formula, case, functional, remark, result
α-cristobalite SiO2(101) (4.9 single silanols per nm²) with adsorbed NF3, "adsorbed without dissociation, 0.61/nm²", r2SCAN+rVV10, -, "distortion energy of the surface on adsorption 0.00 eV; E(adsorbate in adsorbed geometry) − E(relaxed free adsorbate) 0.00 eV; interaction energy (E_int) of the distorted fragments, adsorbate and surface -0.25 eV; Ec^nl contribution to E_ads -0.16 eV; adsorption ΔZPE 0.01 eV; highest harmonic vibrational frequency of the adsorbate 1042 cm-1"
"SiH(NMe2)3 adsorbed on Si(111), with one H on each top Si atom", "coverage 0.87 per nm², intact", r2SCAN+rVV10, -, "distortion energy of the surface on adsorption 0.02 eV; E(adsorbate in adsorbed geometry) − E(relaxed free adsorbate) 0.02 eV; interaction energy (E_int) of the distorted fragments, adsorbate and surface -0.52 eV; Ec^nl contribution to E_ads -0.44 eV"
SiF2 on amorphous HfO2 with 6.7 OH/nm², "adsorbed without dissociation, 0.84/nm²", r2SCAN+rVV10, "one small patch, and a learned potential made the glass", "distortion energy of the surface on adsorption 0.79 eV; E(adsorbate in adsorbed geometry) − E(relaxed free adsorbate) 0.28 eV; interaction energy (E_int) of the distorted fragments, adsorbate and surface -2.47 eV; Ec^nl contribution to E_ads -0.17 eV; adsorption ΔZPE 0.05 eV; highest harmonic vibrational frequency of the adsorbate 739 cm-1"
"Nb(NMe2)5 adsorbed on hydroxylated α-Al2O3(0001), with 15.3 bridging OH per nm²", "adsorbed without dissociation, 0.73/nm²", r2SCAN+rVV10, -, "distortion energy of the surface on adsorption 0.00 eV; E(adsorbate in adsorbed geometry) − E(relaxed free adsorbate) 0.03 eV; interaction energy (E_int) of the distorted fragments, adsorbate and surface -0.91 eV; Ec^nl contribution to E_ads -0.66 eV"